Benchmark for clinopyroxene CaFeSi2O6

Density
- lab: 3.632 g/cm³ (hedenbergite (diopside type), 298 K, X-ray diffraction)
- lab: 3.5 g/cm³ (hedenbergite, relative density of natural mineral)
- lab: 3.56 g/cm³ (hedenbergite, specific gravity of natural mineral)
- calculated, DFT (PBEsol): 3.733 g/cm³
- calculated, r²SCAN+U+rVV10: 3.69 g/cm³
- calculated, r²SCAN+U: 3.64 g/cm³
- calculated, HSE06 hybrid DFT: 3.62 g/cm³
- calculated, r2SCAN meta-GGA: 3.67 g/cm³
- calculated, DFT (PBE): 3.59 g/cm³

Bulk modulus
- lab: 120 GPa (hedenbergite)
- lab: 118 GPa (hedenbergite, adiabatic)
- lab: 119 GPa (hedenbergite, powder, isothermal, pressure derivative assumed 4, static compression)
- calculated, r²SCAN, Reuss's bound, as under hydrostatic pressure: 114 GPa
- calculated, HSE06 hybrid DFT: 108 GPa
- calculated, r2SCAN meta-GGA: 118 GPa
- calculated, BEEF-vdW: 97.2 GPa
- calculated, DFT (PBEsol): 118 GPa
- calculated, r²SCAN+U, Reuss's bound, as under hydrostatic pressure: 112 GPa
- calculated, PBE0: 108 GPa
- calculated, LAK, Reuss's bound, as under hydrostatic pressure: 118 GPa
- calculated, HSE06+D3, Reuss's bound, as under hydrostatic pressure: 118 GPa
- calculated, PET-OMat, Reuss's bound at 300 K, on a structure that the potential relaxed and DFT didn't: 77.1 GPa
- calculated, HSE06, Reuss's bound, as under hydrostatic pressure: 100 GPa
- calculated, optB88-vdW: 122 GPa
- calculated, DFT (PBE): 107 GPa
- calculated, r²SCANh: 120 GPa

Formation energy
- lab: -2843.4 kJ/mol, or -2.947 eV/atom (formation enthalpy, hedenbergite, 298 K)
- lab: -2838.8 kJ/mol, or -2.9422 eV/atom (formation enthalpy, hedenbergite, 298 K)
- calculated, LAK: -2.825 eV/atom
- calculated, MS2: -2.6 eV/atom
- calculated, DFT-LDA: -2.803 eV/atom
- calculated, DFT (PBEsol): -2.561 eV/atom
- calculated, HSEsol: -2.833 eV/atom
- calculated, BEEF-vdW: -2.543 eV/atom
- calculated, HSE06 hybrid DFT: -2.762 eV/atom
- calculated, r²SCANh: -2.879 eV/atom
- calculated, DFT (PBE): -2.488 eV/atom
- calculated, r2SCAN meta-GGA: -2.802 eV/atom
- calculated, r²SCAN+D4: -2.839 eV/atom
- calculated, rVV10: -2.652 eV/atom
- calculated, r²SCAN+rVV10: -2.849 eV/atom
- calculated, PBE0: -2.774 eV/atom